First-principles data

Compound  System  Functional  Remark  Result
sapphire (alumina)  Sn on the Al site, charge +1, atom: Al with 6 O at 1.83 to 2.04 Å, 2.8 Å from the defect  r²SCAN ΔSCF  such values missed their lab check, which had only other elements  Al 2p XPS chemical shift relative to the defect-free host 0.61 eV; Al 2p BE shift due to initial-state effects, relative to the perfect lattice 0.63 eV; final-state contribution to the Al 2p core-level shift relative to the perfect crystal -0.02 eV
2H-aluminum nitride  vacant N site next to Si on the Al site, charge 0, atom: Al with 3 N at 1.89 to 1.93 Å, 1.8 Å from the defect  HSE06 ΔSCF on r²SCAN geometries  such values missed their lab check, which had only other elements  Al 2p XPS chemical shift relative to the defect-free host -0.31 eV
Al2O3 on Al0.25Ga0.75N(0001)  Al atom (bonded to 3 N at 1.81 to 1.82 Å; 2.4 Å from the defect's centre; 5.9 Å into the Al0.25Ga0.75N from the interface at the Ga face (0001) of Al0.25Ga0.75N) at an N vacancy (charge +3; 6.1 Å into the Al0.25Ga0.75N from the interface at the N face (000-1) of Al0.25Ga0.75N) in a stack  r²SCAN ΔSCF on HSE06 geometries  atoms' shifts narrowly missed their lab check; one small model of the interface; the glass has partly ordered; the frozen core made Al's shifts 12% off in test molecules  Al 2p core-level shift relative to the mean binding energy inside defect-free Al0.25Ga0.75N 1.77 eV